Calculated properties

formula	symmetry	system	method	density of states within about 0.2 eV of the Fermi energy [states/eV per atom]
AgPd₅	Cmmm, No. 65	-	r2SCAN+D3(BJ)-ATM+SOC	1.349
NiSrSi₂(112̄0) surface	R3m, No. 160	7.8 Å film	HSE06	0.374